First-principles data

Within MACE-MPA-0 (machine-learned potential), TlCa2IO6 (#146) is found to have a bulk modulus of 80 GPa.